{"compound": "substitutional N at the O site in a-InGaZnO with In:Ga:Zn = 1:1:4", "system": "mean over sites, Fermi level at the conduction band minimum, against ½N2 and ½O2", "method": "HSE06", "remark": "a learned potential made the glass; not checked against measurements, and a related check on crystals missed", "defect formation energy, q = +1 [eV]": 5.56, "defect formation energy, q = -1 [eV]": 3.95}
{"compound": "reaction of the HF2⁻ anion with Si(NH2)3–NHSi(CH3)3 (model compound for SiCN) that cleaves the Si–N linkage in water", "system": "3 further explicit waters, etchant at 1 mol/L, associative path", "method": "PBE0-D3(BJ)/SMD//B3LYP-D4", "remark": "this method missed its lab check", "free energy of the pre-reaction complex with respect to the isolated reactants at 25 °C [kJ mol⁻¹]": 8.1, "Gibbs free energy change at 25 °C from the separated reactants to transition state 1 (Si-F bond-forming step) [kJ mol⁻¹]": 34.4, "Gibbs free energy of the first intermediate (adduct) relative to the separated reactants at 25 °C [kJ mol⁻¹]": -18.8, "ΔG(IM2) relative to isolated reactants (adduct, T = 25 °C) [kJ mol⁻¹]": 21.9, "Gibbs free energy of TS3 (H transfer) relative to the separated reactants at 25 °C [kJ mol⁻¹]": 22.6, "free energy of adduct intermediate IM3 with respect to the isolated reactants at 25 °C [kJ mol⁻¹]": 3.5}
{"compound": "free-standing monolayer 2H-WSe2 with Cl replacing Se next to a vacancy of Se in the opposite Se plane", "method": "rev-vdW-DF2", "remark": "not checked against measurements", "binding energy for neutral pair from neutral constituents (positive means attraction) [eV]": 0.68}
{"compound": "cluster of 6 Mo atoms on the clean W termination of WC(0001)", "system": "lowest heaped or upright form", "method": "r2SCAN+rVV10", "r_min(Mo-Mo) within the cluster [angstrom]": 2.26, "minimum distance to surface W atoms [angstrom]": 2.50, "net atomic charge summed over the cluster, Bader method [e]": -0.34, "Hirshfeld-partitioned net spin moment on the supported cluster [μ_B]": 0.0, "adhesion energy relative to the free cluster frozen in its supported geometry (positive = bound) [eV]": 18.19}